First-principles data

the reaction CF2O* → CF2* + O* on Ru(0001); harmonic transition-state theory on rev-vdW-DF2 (remark: this method missed its lab check on barriers); log10 of the forward rate constant in s⁻¹ (200 °C) 5.7; log10 of the forward rate constant in s⁻¹ (300 °C) 7.1; log10 of the forward rate constant in s⁻¹ (400 °C) 8.0; log10 of the backward rate constant in s⁻¹ (300 °C, per site at unit coverages) 1.7; log10 of the reaction probability per collision from the gas (300 °C) -2.5
the reaction MoO2Br* → MoOBr* + O* on Mo(111); harmonic transition-state theory on RPBE//rev-vdW-DF2; log10 of the forward rate constant in s⁻¹ (200 °C) 5.8; log10 of the forward rate constant in s⁻¹ (300 °C) 7.1; log10 of the forward rate constant in s⁻¹ (400 °C) 8.0; log10 of the backward rate constant in s⁻¹ (300 °C, per site at unit coverages) 10.2